Calculated properties

r2SCAN+rVV10 run on Sn(BF4)2 (C2/m) finished: compression modulus = 46 GPa
r2SCAN+rVV10 shifted to the HSE06 gap run on tetragonal AlAgSiTe4 (No. 82) finished: calculated onset energy in excess of the band gap Eg = 0.71 eV, lowest photon energy with direct absorption coefficient α_dir ≥ 10 μm⁻¹ = 2.66 eV, α at 589 nm (direct transitions only) = 0.00 per μm, limiting efficiency of a 0.5-micrometre-thick solar cell based on the direct absorption spectrum = 8.7 %
DFT (r2SCAN) run on monoclinic Sc6Se2S (No. 14) (remark: metallic, and in good metals electrons carry most of the heat) finished: electronic contribution to the thermal conductivity at 300 K (Wiedemann–Franz law) = 4.8 W/(m·K), B/G = 1.78, longitudinal wave speed cL = 5.71 km s⁻¹, transverse elastic wave velocity vt = 3.24 km s⁻¹, average sound speed v_avg = 3.60 km s⁻¹, Debye temperature θD = 389 K, κ_min = 0.89 W/(m·K)
DFT (r2SCAN) run on DyMo6Se8 (R-3) finished: ρλ along the worst axis = 104 ×10⁻¹⁶ Ω m²
r2SCAN+U+rVV10 run on monoclinic CrGe2Br6 (No. 12) finished: b-axis hole effective mass = 2.1 mₑ, hole eff. mass (c direction) = 2.2 mₑ
DFT (r2SCAN) run on rhombohedral Sn2HgSr4 (No. 166) finished: effective mass of electrons in the (001) plane = 0.57 mₑ, electron m* (∥ c) = 0.39 mₑ
DFT (r2SCAN) run on orthorhombic Zn3CuBa2 (No. 69) finished: density of states at the Fermi level = 0.59 per eV per atom
DFT (r2SCAN) run on TbIr4B4 (P42/n) finished: Tb 5d orbital occupancy per atom = 2.0, barycentre of the filled part of the Tb 5d band referenced to the Fermi energy = -3.48 eV, Ir 5d orbital occupancy per atom = 7.8, barycentre of the filled part of the Ir 5d band referenced to the Fermi energy = -4.12 eV, B 2p orbital occupancy per atom = 2.5, barycentre of the filled part of the B 2p band referenced to the Fermi energy = -5.45 eV
hybrid DFT (HSE06) run on tetragonal Mg3Rb4Br10 (No. 139) finished: calculated band gap Eg = 4.28 eV
hybrid DFT (HSE06) run on tetragonal Pd2ScSb (No. 139) finished: calculated band gap with SOC = 0.00 eV
DFT (r2SCAN) run on orthorhombic Al2Ta (No. 62) finished: average interband ε₂ between 800 and 2500 nm = 28
DFT (r2SCAN) run on orthorhombic Al2GaCuIr2Ti3 (No. 38) finished: modulus of rigidity = 92.6 GPa, Young's modulus = 237 GPa, Poisson's ratio = 0.28, crystal density = 8.92 g/cm^3, bulk modulus = 178 GPa, AU = 0.06
r2SCAN+rVV10 run on tetragonal SnPbCa2Te4 (No. 139) finished: electron DOS effective mass = 0.37 mₑ, conduction band effective density of states Nc at 300 K = 5.6e+18 cm^-3, spacing of the two lowest CBs = 0.05 eV, effective mass of holes = 0.095 mₑ, hole DOS mass mdh = 0.14 mₑ, NV (300 K) = 1.3e+18 cm^-3
DFT (r2SCAN) run on monoclinic Bi6HfO16P2 (No. 5) finished: me* at 5° from the ab-plane normal = 0.40 mₑ, me*[010] = 0.42 mₑ, electron effective mass at 5° from the a axis = 3.0 mₑ
DFT (r2SCAN) run on monoclinic Pt2Ca6N (No. 14) finished: formation energy from the elements = -0.82 eV/atom
DFT (r2SCAN) run on orthorhombic BiSnSc4N (No. 63) finished: calculated band gap with SOC = 0.00 eV